Computed values

At the GGA-PBEsol level, VO<sub>2</sub> (vanadium(IV) oxide) in I4<sub>1</sub>/amd, tetragonal shows a net magnetization of 0.33 μB/atom.